First-principles data

Calculations on an extra Ge atom in organosilicate low-k glass (SiCOH) with one methyl group bonded to each Si (most stable site in each amorphous cell, cell-averaged) with HSE06 on r2SCAN geometries (remark: not checked against measurements; the glass is a bond-switching model) yield an ε(2+/0) − E_v of 2.19 eV.
Calculations on a Ga-vacancy complex (V_Ge–Ga_Ge) in germanium (lowest-energy configuration for each charge state) with r2SCAN meta-GGA (remark: the spin is unsure) yield an ε(0/-) − E_v of 0.04 eV, a pressure coefficient of the energy separation from the VBM up to the (0/-1) level of -1 meV/GPa and a pressure coefficient of the energy separation from the (0/-1) level up to the CBM of 47 meV/GPa.
Calculations on a vacancy–C defect pair (V_O–C_O) in sapphire (aluminium oxide) (overall spin moment 1 μB when the defect charge is +1, 0 μB when it is 0, metastable arrangement when it is +1) with HISS (remark: this method missed its lab check) yield an ε(+/0) − E_v of 4.74 eV and an E_c − ε(+/0) of 4.71 eV.
With HSE06 (relaxed in HSE06), we obtain for self-trapped holes (a peroxide at charge +2) in amorphous InGaZnO4 (cooled at 270 K/ps) (mean across valence-band-edge sites) (remark: a learned potential made the glass; not checked against measurements, and a related check on crystals missed) an ε(2+/0) − E_v of 0.84 eV, an ε(2+/+) − E_v of 1.03 eV and an ε(+/0) − E_v of 0.71 eV.